Simulation summary

Within RPBE at r2SCAN's lattice, the P_Si-Mg_Si associate in 4H-carborundum (4H polytype, charge 0, C1 symmetry, atom: the defect's P, with 4 C as neighbours) is found to have a single-atom (Einstein) wavenumber (stiffest axis, with all other atoms held) of 553 cm-1.